* Si52N56H16 supercell representing Si-rich amorphous SiN:H with 13 at% H, reaction Si-Si + H2 → Si-H + H-Si of one molecule with one Si-Si bond, at one 2.6 Å bond picked for a low transition state, with the attacked Si bonded to 2 N and 2 Si, and the leaving Si to 1 N and 3 Si at angles of 109°, 112° and 126° to the bond, with the molecule beside it, before it reacts: r2SCAN+rVV10 (remark: the glass is a bond-switching model) Bader effective charge of the Si being attacked 1.66 e, QTAIM charge of the leaving Si atom 0.89 e, AIM charge on the attacking hydrogen atom from the reactant molecule -0.03 e, Bader effective charge of the H atom that undergoes transfer 0.02 e
* densified amorphous SiO2, reaction Si-O + H2 → Si-H + H-O of one molecule with one Si-O bond, at one 1.62 Å bond picked as typical, with the attacked Si bonded to 4 O, and the leaving O to 2 Si at an angle of 137° to the bond, at the transition state: r2SCAN+rVV10 (remark: the glass is a bond-switching model) Bader effective charge of the Si being attacked 3.22 e, QTAIM charge of the leaving O atom -1.55 e, AIM charge on the attacking hydrogen atom from the reactant molecule -0.61 e, Bader effective charge of the H atom that undergoes transfer 0.60 e
* hydrogenated amorphous silicon, with 10% H (modelled as H12Si108), reaction Si-H + NH3 → Si-NH2 + H2 of one molecule with one Si-H bond, at one 1.5 Å bond picked for a low transition state, with the attacked Si bonded to H at 1.50, Si at 2.32, Si at 2.36 and Si at 2.37 Å, and the leaving H to 1 Si, with the molecule beside it, before it reacts: r2SCAN+rVV10 (remark: a learned potential made the glass) Bader effective charge of the Si being attacked 0.72 e, QTAIM charge of the leaving H atom -0.64 e, q_Bader(N of the molecule) -1.20 e, Bader effective charge of the H atom that undergoes transfer 0.39 e
* glassy HfSiO4, reaction Si-O + HBr → Si-Br + H-O of one molecule with one Si-O bond, post-reaction structure for a 1.62 Å scissile bond chosen as representative, where the attacked silicon had 4 O ligands and the leaving oxygen bound 2 Si at 138° to the bond: r2SCAN+rVV10 (remark: a learned potential made the glass; other bonds change too) Bader effective charge of the Si being attacked 3.13 e, QTAIM charge of the leaving O atom -1.47 e, q_Bader(Br of the molecule) -0.68 e, Bader effective charge of the H atom that undergoes transfer 0.67 e
* Si42C10O64 model of amorphous silicon oxycarbide containing 9 at.% carbon and no hydrogen, reaction Si-C + HBr → Si-Br + H-C of one molecule with one Si-C bond, at one 1.97 Å bond picked for a low transition state, with the attacked Si bonded to 2 O and 2 C, and the leaving C to 4 Si at angles of 84°, 104° and 129° to the bond, before the molecule comes: r2SCAN+rVV10 (remark: the glass is a bond-switching model) Bader effective charge of the Si being attacked 3.02 e, QTAIM charge of the leaving C atom -2.68 e
* BPSG with an atomic ratio B:P:Si = 3:2:14 (modeled as Si28B6P4O75), reaction Si-O + H2S → Si-SH + H-O of one molecule with one Si-O bond, pre-reaction complex at a representative 1.62 Å Si–O bond, attacked Si coordinated by 4 O, leaving O by 2 Si at 136° to that bond: r2SCAN+rVV10 (remark: the glass is a bond-switching model) Bader effective charge of the Si being attacked 3.26 e, QTAIM charge of the leaving O atom -1.64 e, q_Bader(S of the molecule) 0.06 e, Bader effective charge of the H atom that undergoes transfer -0.01 e
* amorphous SiOₓ with x = 1.5 (modelled as Si44O66), reaction Si-Si + HCl → Si-Cl + H-Si of one molecule with one Si-Si bond, at one 2.31 Å bond picked as typical, with the attacked Si bonded to 1 O and 3 Si, and the leaving Si to 3 O and 1 Si at angles of 105°, 111° and 116° to the bond, before the molecule comes: r2SCAN+rVV10 (remark: the glass is a bond-switching model) Bader effective charge of the Si being attacked 1.27 e, QTAIM charge of the leaving Si atom 2.32 e
* amorphous hydrogenated silicon carbonitride (a-SiCN:H) containing 21 at.% hydrogen (Si46N32C26H28 model), reaction Si-H + HBr → Si-Br + H2 of one molecule with one Si-H bond, at one 1.5 Å bond picked as typical, with the attacked Si bonded to H at 1.50, C at 1.78, C at 1.82 and C at 1.97 Å, and the leaving H to 1 Si, before the molecule comes: r2SCAN+rVV10 (remark: the glass is a bond-switching model) Bader effective charge of the Si being attacked 2.76 e, QTAIM charge of the leaving H atom -0.67 e
* Si40C44H60 model of a-SiC:H at 42 at% H, reaction Si-CH3 + H2S → Si-SH + CH4 of one molecule with one Si-CH3 bond, one 1.89-Å bond chosen as typical, the Si under attack bonded to 4 C, the departing C to 3 H and 1 Si at 111°, 111° and 112° to that bond, in the reacted structure: r2SCAN+rVV10 (remark: the glass is a bond-switching model) Bader effective charge of the Si being attacked 2.67 e, q_Bader(S of the molecule) -0.63 e
* glassy Zn2SiO4, reaction Si-O + CH3OH → Si-OCH3 + H-O of one molecule with one Si-O bond, product end of the path, representative 1.65 Å Si–O bond, Si with 4 O, departing O with 1 Si and 2 Zn at 90° and 161° to the bond: r2SCAN+rVV10 (remark: a learned potential made the glass; other bonds change too; the attacked bond doesn't fully break) Bader effective charge of the Si being attacked 3.22 e, QTAIM charge of the leaving O atom -1.42 e, q_Bader(O of the molecule) -1.34 e, Bader effective charge of the H atom that undergoes transfer 0.66 e